[DFT (LDA)] TaPd6Bi (P4/mmm, #123), neutral tantalum vacancy, 32-atom cell, from the pure elements (remark: doubtful: it includes the strain energy of another functional's geometry): formation energy = 2.37 eV
[DFT (r2SCAN)] YbHg (Pm-3m), neutral Yb vacancy, 32-atom cell, Yb-rich: formation energy = 2.12 eV
[PET-MAD-S 1.6+D3(BJ) (machine-learned potential)] Mo2S3Se (Pmc21), neutral Se-on-S antisite (site 2 of 3), 24-atom cell, from the pure elements: formation energy = 0.52 eV
[hybrid DFT (HSE06)] In4Ga2PAs5 (Pmm2), neutral As vacancy (site 2 of 5), 24-atom cell, from the pure elements (remark: doubtful: it includes the strain energy of another functional's geometry): formation energy = 2.98 eV